optPBE-vdW predicts that a F-on-O substitution in Ti6NO [R-3] (substituted fraction x = 1/4) has a density of states N(E) averaged over approximately E_F ± 0.4 eV of 0.774 states/eV per atom.
vdW-DF3-opt1 gives a (100)-cut slab of HfPtPd2 (~10 Å thick ({110} of the parent tetragonal lattice), outermost Pd replaced by Ag) a density of states N(E) averaged over approximately E_F ± 0.2 eV of 0.511 states/eV per atom.
DFT-LDA gives a Nb-on-Si substitution (site 1 of 2) in 4H-silicon carbide (substituted fraction x = 1/16) (remark: doubtful: it includes the strain energy of another functional's geometry) a substitution energy E_sub of 3.41 eV.
r2SCAN+rVV10 gives a (010) slab of WInO4 [Cmmm] (10.5 Å thick layer) a surface energy of 1.07 J/m².
HSE predicts that a Ga-on-Ge substitution (next to 3 Ge, 5 Mo and 2 Si) in Mo3Ge4Si2 [C2/m] (substituted fraction x = 1/12) has a substitution energy E_sub of -0.02 eV.
HSE predicts that a neutral Pb vacancy defect in a sheet of PbZnTe2 (36 atoms per supercell) has an electron affinity χ of 5.42 eV.
MACE-MPA-0 (machine-learned potential) gives a (110) slab of NbMo4Cr [P4/mmm] (8.8 Å thick layer) a surface energy of 2.62 J/m².
GGA-PBEsol gives Zn6Sb3AsO12 [Pc] a ρ of 4.888 g/cm3, a mean nearest-neighbor separation of 1.916 Å, a lattice parameter a of 8.308 Å, a b of 5.274 Å, a unit-cell edge length c of 16.07 Å and a β angle of the conventional unit cell of 98.64 °.